Simulation summary

Task: estimate the r²SCAN+rVV10 result for selenium-substituted monoclinic ZrO2, space group P21/c, with Se on 3.12% of anion sites (unstrained Zr32O62Se2 supercell).
Answer: average QTAIM atomic charge of Zr 2.66 e, average QTAIM atomic charge of O -1.34 e and average QTAIM atomic charge of Se -1.03 e

Task: estimate the r²SCAN+rVV10 result for o-ZrO2 (Pca2₁, polar) (polar-phase (011) in-plane lattice, ε_∥ = -1%, this phase in its lowest-energy epitaxial orientation).
Answer: average QTAIM atomic charge of Zr 2.69 e and average QTAIM atomic charge of O -1.34 e

Q: What does r²SCAN+rVV10 give for polar orthorhombic (Pca21) Hf0.5Zr0.5O2 with Sn on 6.25% of the cation sites ((001) film at +2% biaxial strain, one quasi-random Hf15Zr15Sn2O64 cell)?
A: The average QTAIM atomic charge of Zr is 2.69 e.